DFT results

| Crystal | Space group | Method | Remark | Mixing enthalpy with respect to Pm InGa$_3$As$_2$Sb$_2$ and Pm InAl$_3$As$_2$Sb$_2$ [meV/atom] |
|---|---|---|---|---|
| InAl$_2$GaAs$_2$Sb$_2$ | #6 | RPBE | doubtful: it includes the strain energy of another functional's geometry | 0.011 |